Simulation summary

crystal	symmetry	case	theory	remark	cell volume per atom [Å³ per atom]
Zr2Sn	P4/nmm, tetragonal	-	DFT (r2SCAN)	-	23.0
WPt5	P-62m, hexagonal	1.5 GPa	hybrid DFT (HSE06)	-	15.0
AgInI4	I-4	-	hybrid DFT (HSE06)	-	46.5
AgZnSbO4	I-4	-	PBEsol+U	-	16.0
ScRhPtIn	I-4m2, tetragonal	-	DFT (r2SCAN)	-	16.8
In2Ni2BiSb	P-4m2, tetragonal	-	PET-OMat-S (machine-learned potential)	-	21.5
Ca3MnCuO5	Imm2, orthorhombic	-	DFT (r2SCAN)	-	12.3
YAu2Si2	I4/mmm, tetragonal	-	hybrid DFT (HSE06)	-	18.3
ordered Ga0.75Al0.25P0.5Sb0.5	Cmm2, orthorhombic	uniaxial [001] strain of +1.5%	rVV10+SOC	-	25.7
PbHgS2	Pmc21, orthorhombic	-	r2SCAN+rVV10	-	28.9
TiSTe	P63mc, hexagonal	-	rVV10	-	24.0
Cd3Hg3Se5Te	P3m1, trigonal	biaxially strained by -1.5% in the (10-10) plane	r2SCAN+D4+SOC	-	29.3
CrAl	Pm-3m, cubic	-	hybrid DFT (HSE06)	not the ground state	14.2
TaNbGe	Fmmm, orthorhombic	uniaxial [001] strain of +2%	OFR2	-	16.8
Li3H3I2ClBr3	Cm, monoclinic	-	DFT (r2SCAN)	-	25.9
Ca4AuZn	P4/mmm, tetragonal	-	DFT (r2SCAN)	-	29.8